Simulation summary

Compound & Case & Method & Remark & Length of the shortest aluminum–nitrogen bond [Å] & d$_{max}$(Al–N) [Å] \\
\hline
bare AlN(10-10) & surface Al atom (bonded to 4 N; 0.1 Å above the adsorbate-free surface's top heavy atom) beside reacted F2 (split into 2 × F (on Al)), coverage 1.08 per nm² & r²SCAN+rVV10 & other products may be lower & 1.76 & 1.95 \\